DFT results

optB88-vdW run on C (P63/mmc), graphite-type structure, (0001)[1-100] shear, all other stress components relaxed (remark: the same calculation in r2SCAN+rVV10 missed its lab check; so low a stress is rough, and there may be a later peak) finished: ideal shear strength τ_max (first peak of true stress vs. strain) = 0.18 GPa
r2SCAN run on GaN (P63mc), wurtzite phase, under pure shear stress on the (11-22) plane in the [-1-123] direction (remark: this method missed its lab check) finished: ideal shear strength τ_max (first peak of true stress vs. strain) = 21.2 GPa, ratio of ideal shear strength to shear modulus = 0.166
r2SCAN run on MoSi2 (I4/mmm), C11b phase, pure shear stress on the (010) plane in the [100] direction (remark: this method missed its lab check; in r2SCAN an instability sets in before the peak) finished: ideal shear strength τ_max (first peak of true stress vs. strain) = 35.2 GPa, ratio of ideal shear strength to shear modulus = 0.173
RPBE run on Al2O3 (R-3c), corundum structure, (0001)[-1100] shear, all other stress components relaxed (remark: the same calculation in r2SCAN missed its lab check; in r2SCAN an instability sets in before the peak) finished: ideal shear strength τ_max (first peak of true stress vs. strain) = 17.4 GPa
RPBE run on Ge (Fd-3m), ordered substitutional alloy with Sn occupying 1/2 of the Ge sites, electrically neutral F-43m cell of GeSn, shear loading along [11-2] on (111), fully relaxed apart from the imposed shear (remark: not checked against measurements; earlier instabilities weren't tested) finished: ideal shear strength τ_max (first peak of true stress vs. strain) = 3.22 GPa, critical engineering shear strain at the stress peak = 24.5 %, relative change in ideal shear strength τ_max vs. the pure host = -34.8 %
PBEsol run on Si (Fd-3m), sheared along [-1-12] on (111), cell otherwise free to relax (remark: the same calculation in r2SCAN missed its lab check; in r2SCAN an instability sets in before the peak) finished: ideal shear strength τ_max (first peak of true stress vs. strain) = 10.8 GPa
PBEsol run on W (Im-3m), in shear on (110) along [001], other stresses relaxed (remark: the same calculation in r2SCAN missed its lab check) finished: ideal shear strength τ_max (first peak of true stress vs. strain) = 29.5 GPa
RPBE run on Cu (Fm-3m), constant hydrostatic P = −2 GPa, (111)[11-2] shear, other σ_ij relaxed, stress and strain referenced to the state under P alone (remark: not checked against measurements) finished: ideal shear strength τ_max (first peak of true stress vs. strain) = 1.89 GPa, critical engineering shear strain at the stress peak = 14 %
RPBE run on HfO2 (P21/c), baddeleyite-type, a < b < c setting, β = 100°, relaxed (pure) shear on the (011)[-100] slip system (remark: the same calculation in r2SCAN missed its lab check; the functionals may not fail in the same way; the crystal gives way abruptly) finished: ideal shear strength τ_max (first peak of true stress vs. strain) = 8.35 GPa
RPBE run on AlNi (Pm-3m), sheared along [001] on (110), cell otherwise free to relax (remark: the same calculation in r2SCAN missed its lab check; in r2SCAN an instability sets in before the peak) finished: ideal shear strength τ_max (first peak of true stress vs. strain) = 14.7 GPa
PBEsol run on Ru (P63/mmc), in shear on (11-22) along [11-2-3], other stresses relaxed (remark: the same calculation in r2SCAN missed its lab check) finished: ideal shear strength τ_max (first peak of true stress vs. strain) = 24.9 GPa
PBEsol run on InP (F-43m), relaxed (111)[11-2] shear, constant hydrostatic P = 8 GPa, stress and strain measured from the pressurized state (remark: not checked against measurements) finished: ideal shear strength τ_max (first peak of true stress vs. strain) = 2.57 GPa, critical engineering shear strain at the stress peak = 24.5 %
RPBE run on GaAs (F-43m), ordered substitutional alloy with Sb occupying 1/4 of the As sites, electrically neutral P-43m cell of Ga4As3Sb, shear loading along [11-2] on (111), fully relaxed apart from the imposed shear (remark: not checked against measurements; earlier instabilities weren't tested) finished: ideal shear strength τ_max (first peak of true stress vs. strain) = 4.55 GPa, critical engineering shear strain at the stress peak = 28 %, relative change in ideal shear strength τ_max vs. the pure host = -14.2 %
r2SCAN run on Ni (Fm-3m), sheared along [100] on (001), cell otherwise free to relax (remark: the same calculation in PBEsol missed its lab check) finished: ideal shear strength τ_max (first peak of true stress vs. strain) = 11.9 GPa
r2SCAN run on TiN (Fm-3m), under a constant hydrostatic pressure of 8 GPa, in shear on (110) along [1-10], other stresses relaxed, stress and strain counted from the hydrostatic state (remark: not checked against measurements; in r2SCAN an instability sets in before the peak) finished: ideal shear strength τ_max (first peak of true stress vs. strain) = 36.1 GPa, critical engineering shear strain at the stress peak = 21 %
PBEsol run on Fe (Im-3m), sheared along [-1-11] on (112), cell otherwise free to relax (remark: this method missed its lab check; functionals differ widely for this metal) finished: ideal shear strength τ_max (first peak of true stress vs. strain) = 8.84 GPa, ratio of ideal shear strength to shear modulus = 0.098